formula; space group; theory; remark; calculated bandgap [eV]
chkalovite Na2BeSi2O6; -; r²SCAN; -; 5.6
Li3In2; #166; r²SCAN; -; 0.0
CaHf2WO8; #65; HSE; -; 3.9
PbSnTe2; #123; HSE; -; 0.3
RbGdTe4; #125; HSE; -; 0.8
La2ScPt3Sn4; #115; r²SCAN; -; 0.0
HfTaTc2; #225; r²SCAN; -; 0.0
Cs3GaGe2O7; #15; HSE; -; 5.0
C10H14N8NiO2; C2/m; HSE; -; 4.9
CsTbZnSe3; #63; HSE; 4f levels left out; 3.0
NbV2Mo2; R-3m; r²SCAN; -; 0.0
Cs2KUTe4; P2/m; HSE; -; 0.9
Os2MnAl; #225; r²SCAN; -; 0.0
Mg(ClO4)2·2H2O; C2/m; HSE; -; 7.8
C17H15NO5; #2; r2SCAN+rVV10; -; 1.6
BaAg2GeTeSe3; P1; HSE; -; 0.6
Ba2TaMoO6; Fm-3m; HSE; -; 1.6
InGa5Al; #123; r²SCAN; -; 0.0
LaMgMnGe2; #119; r²SCAN; -; 0.0
TlVSbI6; #149; r2SCAN+U+rVV10; -; 2.0
Cu2HgSnTe2S2; #42; HSE; -; 0.3
tetragonal PbTiO3; #99; HSE; -; 3.1
C17H17N3O3; #2; HSE; -; 3.8
Sr8NiZn2; #12; r2SCAN+rVV10; -; 0.0
La2CuGaS5; #36; HSE; -; 1.9
CdGa4Sb4Se; #160; HSE; -; 0.8
Y2Rh3Sb; #194; HSE; -; 0.0
C12H32Er2O22; #2; HSE; 4f levels left out; 7.0
C24H22Cl2N4O6; P-1; HSE; -; 2.4
SrCu3Se3; #176; r²SCAN; -; 0.0
BaFe2F7; #14; r2SCAN+U; -; 0.9
Li2Sr4Cd3P6; Cmcm; HSE; -; 1.3